Simulation summary

SnF4(001), top Sn atom (originally bonded to 6 F) carrying 4 NH2 (the surface has 4 F fewer), 1.65 nm² cell by r²SCAN+rVV10 (remark: a state may be metastable) => Bader atomic charge of Sn 2.43 e, total Bader charge on the ligands -1.63 e, outward displacement of the Sn atom -0.70 Å, shortest Sn–surface bond length 2.32 Å, number of surface bonds retained by the Sn atom 1
fluorinated rutile SnO2(110) surface with F coverage of 9.3 nm⁻², top Sn atom (originally bonded to 5 O and 1 F) carrying 2 C2H5 (the surface has 2 F fewer), 1.29 nm² cell by r²SCAN+rVV10 (remark: a state may be metastable; sensitive to the slab's thickness) => Bader atomic charge of Sn 1.87 e, total Bader charge on the ligands -0.29 e, outward displacement of the Sn atom 2.33 Å, shortest Sn–surface bond length 2.07 Å, number of surface bonds retained by the Sn atom 2
luzonite Ga3AlAs4 (P-43m), Sn on Ga's site, an ordered alloy by r²SCAN => Bader charge on Sn for defect charge state q = +1 0.86 e